Simulation summary

With r2SCAN+rVV10, we obtain for wurtzite-structure Al<sub>0.75</sub>Sc<sub>0.25</sub>N containing 8.33 at.% zinc and 8.33 at.% silicon relative to total cations (cell and ions relaxed to zero stress, one Al<sub>28</sub>Sc<sub>12</sub>Si<sub>4</sub>Zn<sub>4</sub>N<sub>48</sub> SQS cell, single ferroelectric domain) (remark: this method missed its lab check) a d33 of 13.3 pm/V, a d31 of -5.1 pm/V, a d15 of -3.0 pm/V and an effective piezoelectric coefficient d33,f of a clamped film along c of 8.32 pm/V.
With r2SCAN, we obtain for interstitial F in zinc-blende GaP in F-43m (charge -1) an isotropic on-site force constant of F of 4.6 eV/Å².
Calculations on the reaction OH* + triazole → C2H2N3* + H2O (triazole = 1,2,4-triazole) on amorphous HfO<sub>2</sub> surface bearing 6.7 OH groups per nm² (A = 1.19 nm², P = 10 Pa) with transition-state theory on optB88-vdW//r2SCAN+rVV10 (remark: not checked against measurements; one patch of a glass that a learned potential made) yield an activation energy from the local Arrhenius slope for gaseous product desorption at 250 °C of 0.59 eV and a 250 °C desorption rate constant of the gaseous product, as log10(k/s⁻¹) of 11.5.
Calculations on Si-alloyed anatase TiO<sub>2</sub> with 4 Si on the Ti sublattice per 8 formula units (stress-free P2221 structure, one SQS configuration, indexed on the ideal anatase cell with a ≤ b) with PBEsol (remark: the same calculation in r2SCAN+rVV10 missed its lab check) yield a polar soft-mode frequency ω<sub>SM</sub> along a of 319 cm^-1, a frequency of the soft mode polarized along b of 319 cm^-1, a wavenumber of the soft transverse optical phonon polarised along c of 262 cm^-1, a soft-mode share of the a-axis lattice permittivity of 0.10, a relative contribution of the soft mode to the lattice dielectric constant along b of 0.10 and a fraction of the c-axis ionic permittivity due to the soft mode of 0.13.
With PBE0-D3(BJ)//ωB97X-D3(BJ), we obtain for gaseous AlFI (name: fluoroiodoaluminium) an adiabatic ionization energy (AIE) of 7.87 eV.
With r2SCAN-D4/SMD//B3LYP-D4 with 12 explicit outer waters, we obtain for the aqueous equilibrium [Pt(NH3)(H2O)3]²⁺ ⇌ [Pt(NH3)(OH)(H2O)2]⁺ + H⁺ (remark: the same calculation in ωB97M-V/SMD missed its lab check; the method's mean absolute error on like measurements is 2.6 log units) an acid dissociation constant (pKa) at 25 °C of 1.0.
Calculations on GaN:Si (P6₃mc) with [Si] = 9.2×10²⁰ cm⁻³ (2.08% of Ga sites) (periodic charge-neutral doping, pristine r2SCAN lattice constants, SOC not included) with HSE06 on r2SCAN geometries (remark: not checked against measurements) yield a n/N<sub>D</sub> of 1 and a calculated band gap of the pristine host of 3.197 eV.
With r2SCAN, we obtain for an O atom (bonded to 1 In, 1 Ga and 1 Zn at 1.80 to 2.21 Å) in InGaZnO<sub>4</sub> in the amorphous state (pristine, quenched model 3) (remark: such values missed their lab check; a learned potential made the glass) an electric quadrupole coupling constant C_Q of the O-17 nucleus of -5.57 MHz and an asymmetry parameter η of the electric field gradient tensor of 0.83.
With HSE06 on r2SCAN geometries, we obtain for an H atom (neighbours In at 1.85 Å (which has 4 O), In at 1.87 Å (4 O); nearest O at 2.94 and 2.96 Å) at an O vacancy holding two H (charge 0; as two H on metals; the missing O was bonded to 3 In; nearest metals In at 2.0 Å, In at 2.2 Å, In at 2.5 Å, Zn at 2.6 Å and In at 3.6 Å) in amorphous In-Ga-Zn oxide (In:Ga:Zn = 3:1:1) (remark: such values missed their lab check, which had only other elements; a learned potential made the glass) an electric quadrupole coupling constant C_Q of the ²H nucleus of 0.063 MHz and an asymmetry parameter η of the electric field gradient tensor of 0.32.
Calculations on the point defect Cr<sub>W</sub> in W in Im-3m, no. 229 with RPBE + defect scattering theory (remark: spin-orbit coupling would change it) yield a Δρ<sub>0</sub>/c in the dilute limit of 0.309 μΩ cm per at.%.
Calculations on the perovskite compound SrTiO<sub>3</sub> (pseudomorphic (111) layer on LaNiO<sub>3</sub>, C2/m symmetry) with PBEsol (remark: not checked against measurements) yield a calculated band gap E<sub>g</sub> of 1.98 eV.
Calculations on dissociative electron ionisation of an isolated WO<sub>2</sub> molecule giving neutral WO, O⁺ and 2 outgoing electrons with ωB97M-V//ωB97X-D3(BJ) (remark: not checked against measurements; spin-contaminated; a ground state's spin is unsure) yield a thermodynamic threshold energy at 0 K of 20.35 eV.
Calculations on the gas-phase dissociative ionization e⁻ + AlCl(NMe2) → AlCl⁺ + NMe2 + 2 e⁻ with B2GP-PLYP-D3(BJ)//ωB97X-D3(BJ) (remark: not checked against measurements) yield a thermodynamic threshold energy at 0 K of 11.09 eV.
With transition-state theory with Eckart tunneling on PW6B95-D3(BJ)//ωB97X-D3(BJ), we obtain for the gas-phase protolysis MoH2Cp2 + HI → MoH2CpI + CpH (remark: the same calculation in ωB97M-V missed its lab check on rates) a base-10 logarithm of the limiting high-pressure rate constant k<sub>∞</sub> in cm³ molecule⁻¹ s⁻¹ at 100 °C of -25.6, a base-10 logarithm of the limiting high-pressure rate constant k<sub>∞</sub> in cm³ molecule⁻¹ s⁻¹ at 200 °C of -22.8, a base-10 logarithm of the limiting high-pressure rate constant k<sub>∞</sub> in cm³ molecule⁻¹ s⁻¹ at 300 °C of -21.2 and a base-10 logarithm of the limiting high-pressure rate constant k<sub>∞</sub> in cm³ molecule⁻¹ s⁻¹ at 400 °C of -20.0.
Calculations on Ta<sub>3</sub>Ni<sub>2</sub>Si in Fd-3m, no. 227 (at the r2SCAN equilibrium geometry) with LAK + Boltzmann transport with a constant mean free path (remark: the same calculation in r2SCAN missed its lab check; the mean Hall coefficient's sign depends on the scattering that is assumed) yield an ordinary Hall coefficient R<sub>0</sub> in the weak-field limit at 295 K (negative for electron-like carriers) of -7.66 ×10⁻¹⁰ m³/C.
Calculations on yttrium-substituted tetragonal ZrO<sub>2</sub> (P42/nmc) with a cation doping level of 6.25%, a compensating vacancy concentration of 1.56% of O sites and sequential dopant filling of adjacent cation layers parallel to (010) of the ferroelectric phase (relaxed lattice, Zr<sub>30</sub>Y<sub>2</sub>O<sub>63</sub> simulation cell) with HSE06 on r2SCAN+rVV10 geometries (remark: the same calculation in r2SCAN+rVV10 missed its lab check) yield a total energy difference with respect to the polar Pca2_1 polymorph of 10.7 meV per formula unit.
Calculations on the reaction CH2* → CH* + H* on Ru(10-15) with rev-vdW-DF2 (remark: not checked against measurements) yield a ΔE of reaction with adsorbates at infinite separation of -0.59 eV.
Calculations on Rh in Fm-3m, no. 225 (under negative hydrostatic pressure) with r2SCAN (remark: run without spin, though a magnetic state lies lower at the highest stress; past the first instability in r2SCAN) yield an energy change ΔE from the unstrained state at 10% average linear strain of 726.8 meV/atom, an energy change ΔE from the unstrained state at 12% average linear strain of 970.0 meV/atom, an energy change ΔE from the unstrained state at 14% average linear strain of 1225.1 meV/atom, an energy change ΔE from the unstrained state at 16% average linear strain of 1486.5 meV/atom and an energy change ΔE from the unstrained state at 18% average linear strain of 1749.8 meV/atom.
Calculations on the third intermediate in the aqueous cleavage of the Ge-Sn bond of Ge(OH)3-SnH3 (a cluster model of GeSn) by F⁻ (3 further explicit waters, etchant at 1 mol/L, associative path; at this point: with the bond broken and a new group on the center) with B3LYP-D4/C-PCM yield a Ge–Sn distance to the leaving group of 5.077 Å, a germanium–fluorine distance in the new bond of 1.846 Å and a new bond–leaving group bond angle of 125 °.
Calculations on the reaction Si3H8(g) → SiH(SiH3)2* + H* (dissociative adsorption) at two neighbouring rebonded atoms at a step's foot (bare Si and bare Si) on rebonded SB steps on clean Si(001)-(2×1) (4.73 nm² slab cell) with r2SCAN+rVV10 (remark: a structure isn't fully relaxed; other bonds change too; the steps were kept buckled, though a level form with spins is lower in some methods) yield a ΔE<sub>ZPE</sub> of the product state, referenced to the separated reactants of 0.05 eV.
With r2SCAN+rVV10, we obtain for the reaction MoCl5 → MoCl4* + Cl* at a full inhibitor layer of CF3C2H4SH (bound by CF3C2H4SH + OH* → C3H4SF3* + H2O; 2.7 per nm²), less one molecule per cell, on amorphous Al<sub>2</sub>O<sub>3</sub> surface bearing 7.2 OH groups per nm² (lateral cell area: 1.11 nm²) (remark: not checked against measurements; from a constrained structure, not a true saddle; one patch of a glass that a learned potential made; the slab has a lower form) a TS energy relative to separated reactants of -0.59 eV, an energy barrier with respect to the adsorbed state of 1.35 eV and a change in transition-state energy due to the inhibitor (inhibited − uninhibited, most favorable site on each) of 1.17 eV.
Calculations on an intermediate of the gas-phase ligand exchange MoO2Br2 + Al(N(CH3)2)3 → MoO2(N(CH3)2)Br + Al(N(CH3)2)2Br (singlet state, after bond formation but before bond cleavage) with ωB97X-D3(BJ) yield a S − ΣS(free reactants) at 298 K, 1 bar of -190.6 J/(mol K) and a q<sub>Hirshfeld</sub> (first reactant fragment) of -0.06 e.
Calculations on near-interface O vacancy in Al<sub>2</sub>O<sub>3</sub>/GaN(0001) (interface 2, GaN (000-1) (N face)/amorphous Al<sub>2</sub>O<sub>3</sub>, d = 4.7 Å into the Al<sub>2</sub>O<sub>3</sub>, site bonded to 3 Al atoms, Fermi level at the VBM of GaN, against O<sub>2</sub> molecules) with HSE06 (remark: one site in one model; not checked against measurements) yield a formation energy of the +1 charge state of 3.15 eV and a formation energy of the 0 charge state of 6.07 eV.
With r2SCAN, we obtain for an O atom (bonded to 1 In and 3 Zn; 2.76 Å from the defect) at an O vacancy holding one H (charge +1; as H on metal; the missing O was bonded to 1 In and 3 Zn; nearest metals Zn at 1.6 Å, Zn at 2.3 Å, In at 2.3 Å, Zn at 2.9 Å and Zn at 3.6 Å) in a-In-Zn-O (cation ratio In:Zn = 1:2) (remark: not checked against measurements; a learned potential made the glass; includes a lasting rearrangement of the glass; without the cell's charged background, about 0.2 eV higher per unit of positive charge; with the core hole its sign may differ) an O 1s XPS binding energy shift (initial-state approximation) referenced to the mean of all O sites in the defect-free film of 0.08 eV and an initial-state O 1s core-level binding energy shift relative to the same atom in the defect-free structure of 0.03 eV.
Calculations on an O atom (neighbours Zn at 1.92 Å (which has 4 O), In at 2.20 Å (6 O), In at 2.24 Å (6 O), In at 2.24 Å (6 O); 2.43 Å from the defect) at interstitial H (charge 0; as H on metal; nearest metals Zn at 1.8 Å, Zn at 1.8 Å, In at 3.6 Å, In at 3.6 Å and Zn at 3.6 Å) in a-In-Zn-O (cation ratio In:Zn = 1:1) with LAK on r2SCAN geometries (remark: a learned potential made the glass; this form is never the stable one in HSE06) yield a s-channel spin population in the atom's projector augmented-wave sphere of 0.005 electrons and an α minus β p-electron population in the atom's PAW sphere of 0.097 electrons.
Calculations on Ga in place of one Pt atom 4.6 Å below the Pt(111) surface with RPBE on rescaled rev-vdW-DF2 geometries (remark: the same calculation in rev-vdW-DF2 missed its lab check on pure metals) yield a substitutional impurity formation energy (μ_Ga set by gaseous GaH<sub>3</sub> minus 3/2 H<sub>2</sub>, μ_Pt by bulk solid Pt) of -2.87 eV.
Calculations on SbCl<sub>2</sub>⁻ formation by gas-phase elimination of atomic F from SbFCl<sub>2</sub>⁻ with ωB97M-V//ωB97X-D3(BJ) (remark: not checked against measurements; a ground state's spin is unsure) yield a dissociation energy at 0 K of 4.45 eV.
Calculations on F on O's site in amorphous In-Ga-Zn oxide (In:Ga:Zn = 2:3:1) (at an O site originally bonded to In at 2.05 Å, In at 2.08 Å, In at 2.11 Å) with r2SCAN (remark: a learned potential made the glass; not checked against measurements; one site in one model) yield an incorporation energy of ½F<sub>2</sub> into the O vacancy (initial charge 0, final charge +1, Fermi energy at the CBM, negative if exothermic) of -4.71 eV and an incorporation energy of ½F<sub>2</sub> into the O vacancy (initial charge +2, final charge +1, Fermi energy at the CBM, negative if exothermic) of -4.42 eV.
With PBE0-D3(BJ)//ωB97X-D3(BJ), we obtain for the reactant complex of the gas-phase oxygen transfer Ir(acac)(CO) + N2O → IrO(acac)(CO) + N2 (singlet; acac: acetylacetonate) (remark: not checked against measurements; strong spin-orbit coupling is left out) an enthalpy at 298 K with respect to the infinitely separated reactants of -101.6 kJ/mol.
With RPBE//rev-vdW-DF2, we obtain for Al(CH3) adsorbed on Al/Ni-terminated NiAl(110) precovered with 12.8 Al per nm² (0.94 nm² cell) (remark: the same calculation in rev-vdW-DF2 missed its lab check on clean surfaces) a ΔE<sub>f</sub> (vs. Al(s), CH<sub>4</sub>(g), H<sub>2</sub>(g)) of 0.18 eV and a shift in adsorption energy vs. the clean surface (positive if weaker) of 0.22 eV.
Calculations on In<sub>2</sub>O<sub>3</sub>:Ti (Ia-3, 6.25% of In sites, [Ti] = 1.9×10²¹ cm⁻³) (periodically repeated neutral dopants, site with 6 O neighbors and point symmetry 2, r2SCAN lattice constants of the pristine host, no SOC) with HSE06 on r2SCAN geometries (remark: this method missed its lab check; another form is close in energy, and other methods may prefer it) yield a BM shift (undoped host, RBA, same electron density n) of 1.735 eV, a m*<sub>opt</sub> (undoped host, rigid bands, same electron concentration) of 0.440 m_0 and an unscreened Drude plasma frequency of the pure host with equivalent rigid-band electron doping of 2.45 eV.
Calculations on the Li + W system (two neutral atoms in free space) (lowest electronic state found, head-on collision, vs. center-of-mass energy) with scalar-relativistic LDA (remark: not checked against measurements) yield a minimum internuclear distance at a collision energy of 300 eV of 0.531 Å, a minimum internuclear distance at a collision energy of 1000 eV of 0.3483 Å and a minimum internuclear distance at a collision energy of 3000 eV of 0.219 Å.